With MACE-MPA-0+D3(BJ) (machine-learned potential), we obtain for a Zn substitutional on Ag (ZnAg) in AgIBr2 (C2/m, no. 12) (sublattice concentration 1/8) a substitution energy of -0.88 eV.
With rVV10, we obtain for a Mn substitutional on Ge (MnGe) in alpha-GeSe (sublattice concentration 1/16) a substitution energy of 0.46 eV.
With rev-vdW-DF2, we obtain for a Cd substitutional on In (CdIn) in ordered CuIn0.5Ga0.5Te2 (I-42m, no. 121) (sublattice concentration 1/4) (remark: doubtful: it includes the strain energy of another functional's geometry) a substitution energy of 0.05 eV.
With PBEsol, we obtain for a Mg substitutional on Sn (MgSn) in rock-salt SnTe (Fm-3m, no. 225) (sublattice concentration 1/16) a substitution energy of -0.92 eV.
With PBEsol, we obtain for Cl substituting for C (site 1 of 2) in Hf4NbC2N3 (Cm) (1 in 6) a substitution energy of 2.88 eV.
Calculations on a Ti substitutional on Y (TiY) in YZrN2 (P4/mmm, no. 123) (sublattice concentration 1/8) with PET-MAD-S 1.6 (machine-learned potential) yield a substitution energy of 0.18 eV.
With LDA, we obtain for a Hf substitutional on vanadium (Hf_{V}) in Cr3Si-type V3Au (sublattice concentration 1/24) (remark: doubtful: it includes the strain energy of another functional's geometry) a substitution energy of -0.21 eV.
With AM05, we obtain for In substituting for Ge in GeSi5 (P2) (1 in 8) (remark: doubtful: it includes the strain energy of another functional's geometry) a substitution energy of 1.26 eV.
Calculations on Bi substituting for Sb in SrRu4Sb12 (Im-3) (1 in 24) with PBEsol yield a substitution energy of 0.45 eV.
With PBEsol, we obtain for a Hg substitutional on Ga (HgGa) in Sr3Ga2P4 (C2/c, no. 15) (sublattice concentration 1/8) a substitution energy of 1.49 eV.
With r²SCAN, we obtain for a Pb substitutional on Ge (PbGe) in orthorhombic perovskite ZnGeO3 (sublattice concentration 1/8) a substitution energy of 3.40 eV.
Calculations on an As substitutional on Se (AsSe) (next to 4 Cu) in ordered Cu2Te0.5Se2.5 (Pmmn, no. 59) (sublattice concentration 1/20) with WC (remark: doubtful: it includes the strain energy of another functional's geometry) yield a substitution energy of 0.70 eV.
With PBEsol, we obtain for a vanadium substitutional on Nb in lithium niobite (LiNbO2) (sublattice concentration 1/8) a substitution energy of 0.32 eV.
With PBEsol, we obtain for a Ni substitutional on Co (NiCo) in Zr2Co6B (Fm-3m, no. 225) (sublattice concentration 1/24) a substitution energy of -0.27 eV.
Calculations on a Hf substitutional on vanadium (Hf_{V}) in a sheet of V2CdBr6 (sublattice concentration 1/10) with r2SCAN+D3(BJ) (remark: doubtful: it includes the strain energy of another functional's geometry) yield a substitution energy of 1.11 eV.
Calculations on a Cd substitutional on Mg (CdMg) in MgScCu2 (Fm-3m, no. 225) (sublattice concentration 1/8) with PBEsol+SOC yield a substitution energy of -0.05 eV.